crystal & case & functional & remark & result \\
\hline
amorphous indium zinc oxide with an atomic In:Zn ratio of 1:1 & O atom (of a hydroxyl; neighbours Zn at 2.13 Å (which has 4 O), In at 2.19 Å (6 O), In at 2.20 Å (6 O); H at 1.010 Å; 1.01 Å from the defect) at interstitial H (charge +1; as a hydroxyl; nearest metals Zn at 2.4 Å, Zn at 2.6 Å, In at 2.6 Å, In at 2.8 Å and In at 3.0 Å), 1 eV smearing, energy calibration from the experimental ZnO peak position & LAK with a full core hole on r2SCAN geometries & not checked against measurements; a learned potential made the glass & O K-edge absorption cross section at the 1st of 3 peaks 0.73 Mb; O K-edge XAS peak cross-section (peak 2 of 3) 0.87 Mb; peak absorption cross section σ$_{peak}$ at the oxygen K edge (3rd peak out of 3) 1.17 Mb \\
SiCl$_2$/Mo(110), clean surface & molecularly adsorbed at 0.89 per nm² & vdW-DF2 & at best metastable, as a reacted form is lower in r2SCAN+rVV10 & length of the shortest adsorbate-to-surface Si-Mo bond 2.48 angstrom \\